DFT results

Compound	Case	Theory	Combined contribution of all beryllium atoms to the net spin magnetisation [electrons]	Combined contribution of all gallium atoms to the net spin magnetisation [electrons]	Combined contribution of all manganese atoms to the net spin magnetisation [electrons]	Combined contribution of all nitrogen atoms to the net spin magnetisation [electrons]
wurtzite GaN	Mn_Ga–Beᵢ, charge +1, spin 5/2, about Cs symmetry	DD-PBE0 on HSE06 geometries	0.03	0.12	4.47	0.38